When LiZn2InSe4 (Pc, no. 7) is calculated with derived from G0W0 with the Wannier-Mott model (from r2SCAN), the calculated mismatch between the optical gap and 2.5 eV is 0.19 eV.